Calculated properties

formula	symmetry	case	theory	remark	result
CoSi2	Fm-3m	free-standing 1.24 nm thick (100) film, 9 atomic layers, both faces Si-terminated, with 7.1 O atoms/nm² adsorbed in an ordered layer on the top face, 300 K, current along [011], by projection on atomic spheres	r²SCAN	magnetic here, unlike the bulk, perhaps spuriously	ballistic conductance fraction on the O adatoms 1.6 %; G<sub>layer</sub>/G<sub>total</sub> (ballistic, layer 1 from the top, Si) 4.7 %; G<sub>layer</sub>/G<sub>total</sub> (ballistic, layer 2 from the top, Co) 10.5 %; G<sub>layer</sub>/G<sub>total</sub> (ballistic, layer 3 from the top, Si) 3.3 %; G<sub>layer</sub>/G<sub>total</sub> (ballistic, layer 4 from the top, Co) 11.4 %; G<sub>layer</sub>/G<sub>total</sub> (ballistic, layer 5 from the top, Si) 4.5 %
SiCl<sub>2</sub>I<sub>2</sub>–NiSi(010) adsorption system (nickel/silicon surface termination, Miller indices in the b < a < c setting)	-	-	detailed balance with unit sticking on r2SCAN+rVV10//rev-vdW-DF2	the same calculation in rev-vdW-DF2 missed its lab check on binding energies	log10 of the desorption rate constant in s⁻¹ at 200 °C 7.8; log10 of the desorption rate constant in s⁻¹ at 300 °C 9.3; log10 of the desorption rate constant in s⁻¹ at 400 °C 10.3
amorphous 1:1:4 indium-gallium-zinc oxide	-	O atom (of a hydroxyl; neighbours Zn at 2.01 Å (which has 4 O), Zn at 2.06 Å (3 O), Zn at 2.08 Å (5 O); H at 1.025 Å; 1.03 Å from the defect) at interstitial H (charge -1; as a hydroxyl; nearest metals Zn at 2.3 Å, Zn at 2.5 Å, Zn at 2.5 Å, Zn at 2.6 Å and Zn at 2.9 Å)	LAK on r2SCAN geometries	such values missed their lab check; a learned potential made the glass; metals trap two of the electrons, and in HSE06 such forms are almost never as stable as charge +1; includes a lasting rearrangement of the glass	NQCC C_Q for ¹⁷O -2.90 MHz; asymmetry parameter of the nuclear quadrupole interaction 0.39
diamond cubic elemental silicon	Fd-3m	sulfur on a lattice site paired with tin on a lattice site (S<sub>Si</sub>–Sn<sub>Si</sub>), charge +1, spin 1/2, about C3v symmetry, nucleus: S with 3 Si at 2.41 to 2.42 Å and 1 Sn at 2.65 Å, part of the defect, 2.41 Å from the atom with the most spin	HSE06	probably depends on the cell's size; the isotropic part lacks core polarization	A<sub>iso</sub>(³³S) 305 MHz; b(³³S) [A∥ = a + 2b] 1.26 MHz
dangling bond of Ge3≡Ge• type near the Ge(001)/Al<sub>2</sub>O<sub>3</sub> interface	-	0.7 Å into the Ge from interface 1, the upper (001) face of Ge against Al2O3, total charge 0, reaction: Ge-H → bare Ge + H on a nearby anion	RPBE + transition-state theory with a kT/h prefactor	one path at one site in one model; not checked against measurements	log10 of the reverse-reaction rate per second with zero-point vibrational energy correction, 125 °C -1.5; log10 of the reverse-reaction rate per second with zero-point vibrational energy correction, 400 °C 4.6
gaseous AuI2	-	name: gold diiodide	binary-encounter-Bethe (BEB) theory on G0W0 levels//ωB97X-D3(BJ)	not checked against measurements	total ionisation cross section σ<sub>ion</sub> for 10 eV electrons 0.233 Å²; total ionisation cross section σ<sub>ion</sub> for 12 eV electrons 1.81 Å²; total ionisation cross section σ<sub>ion</sub> for 15 eV electrons 4.99 Å²; total ionisation cross section σ<sub>ion</sub> for 20 eV electrons 9.24 Å²; total ionisation cross section σ<sub>ion</sub> for 30 eV electrons 14.2 Å²; total ionisation cross section σ<sub>ion</sub> for 50 eV electrons 17.2 Å²
O vacancy with Mg in place of Hf beside it near the interface of amorphous HfO2 on amorphous SiO2	-	a-HfO<sub>2</sub> side of interface 1, d = 1.2 Å	r²SCAN	one site in one model; one charge is only metastable; the glass itself may hold the carrier; a nearby site is lower; a lower state of another sort isn't counted; the same calculation in HSE06 missed its lab check	defect level (+1/0) above E<sub>V</sub> of a-HfO<sub>2</sub> -0.78 eV
gas-phase ion-pair formation e⁻ + LaCl2(OSiMe3) → LaCl2⁺ + OSiMe3⁻ + e⁻	-	-	CCSD(T)//ωB97X-D3(BJ)	not checked against measurements	reaction threshold energy from thermochemistry at 0 K 8.76 eV
cubic yttrium sesquioxide	Ia-3	silicon replacing yttrium (Si<sub>Y</sub>), Y sublattice position coordinated by 6 O atoms, mean separation 2.28 Å, total spin magnetization 0 μB (charge state -1), 1 μB (charge state -2), metastable state of the -2 defect	DD-r2SCAN	it has rearranged away from the named sites; the host also self-traps holes; such values missed their lab check	vertical optical emission energy, defect to valence band, charge -2 before capture 5.00 eV
the reaction HCOOH* → CHOH* + O* on Ru(10-15) precovered with 1.8 (EtCp) per nm²	-	1.69 nm² cell	harmonic transition-state theory on rev-vdW-DF2	this method missed its lab check on clean surfaces' barriers; an adsorbed state may be short-lived	decadic logarithm of the forward rate coefficient in s⁻¹ at 200 °C 4.3; decadic logarithm of the forward rate coefficient in s⁻¹ at 300 °C 5.8; decadic logarithm of the forward rate coefficient in s⁻¹ at 400 °C 6.8
substitutional platinum on an tantalum site in a-Ta<sub>4</sub>N	-	site-averaged	PBEsol on r2SCAN geometries	not checked against measurements; a learned potential made the glass	substitutional formation energy referenced to bulk Pt and bulk Ta -0.12 eV
amorphous In-Zn-O with In:Zn = 1:5	-	O atom (neighbours Zn at 1.97 Å (which has 4 O), Zn at 2.01 Å (4 O), In at 2.11 Å (5 O), In at 2.22 Å (5 O)), sample 3, generated by quenching, no defect introduced, smeared by 1 eV, energy axis anchored to the peak position measured for ZnO	LAK with a full core hole on r2SCAN geometries	such values missed their lab check; a learned potential made the glass	E<sub>onset</sub> (O K-edge, σ = 0.25 Mb) 531.56 eV; spectral centroid E<sub>c</sub> of the oxygen K-edge absorption in the range 528 to 548 eV 538.61 eV; E<sub>peak</sub> (O K-edge XAS, peak 1 of 3) 535.5 eV; position of the 2nd of 3 oxygen K-edge absorption peaks 537.3 eV; hν at O K-edge XAS peak 3 of 3 544.4 eV
bare Al(111) surface	-	ordered monolayer of the carboxylic acid C13H23F3O2 (R-COOH → RCOO* + ½ H2, R = 12,12,12-trifluorododecyl)	optB88-vdW on rev-vdW-DF2 geometries	not checked against measurements; a thicker slab binds a little more weakly; a small difference, which magnifies errors	incremental reaction energy per added molecule (3.63 → 4.15 nm⁻², negative if exothermic) -3.4 eV; incremental reaction energy per added molecule (4.15 → 4.84 nm⁻², negative if exothermic) -3.1 eV
decomposition of Co(CH<sub>2</sub>CHCH<sub>2</sub>)(CO)<sub>3</sub>* to Co(CH<sub>2</sub>CHCH<sub>2</sub>)(CO)<sub>2</sub>* + CO* on I-covered Co/Si-terminated CoSi(100) at 5.1 I/nm²	-	A = 1.56 nm²	RPBE//rev-vdW-DF2	the reactant is unbound in this method, so this means little	E<sub>TS</sub> − E<sub>IS</sub>, with the adsorbed reactant as initial state 3.60 eV
Si-rich a-SiN:H with 13 at.% H (Si<sub>52</sub>N<sub>56</sub>H<sub>16</sub> model)	-	reaction Si-Si + HCl → Si-Cl + H-Si of one molecule with one Si-Si bond, at a 2.44 Å bond chosen as representative, where the Si under attack is bound to 3 N and 1 Si and the departing Si to 3 N and 1 Si, the latter's back bonds at 90°, 114° and 119° to the bond	r2SCAN+rVV10	this method missed its lab check on reaction energies; the glass is a bond-switching model	net reaction energy E<sub>rxn</sub> (reference: molecule in vacuum and empty glass matrix, negative values favorable) 1.56 eV
the reaction Rh(EtCp)(cod)* → Rh(cod)* + (EtCp)* on Rh(111) precovered with 7.6 O per nm²	-	1.57 nm² cell, cod: 1,5-cyclooctadiene	RPBE//rev-vdW-DF2	includes a transfer of charge that depends on the cell, and is probably overstated; the layer has a lower arrangement that the search missed; the layer rearranges into a higher form than its reference, and a lower one may exist; the search may have missed a lower arrangement of the layer; the saddle is mainly another motion than the bond's breaking; the reactant is unbound in this method, so this means little	E<sub>TS</sub> − E<sub>IS</sub>, with the adsorbed reactant as initial state 2.00 eV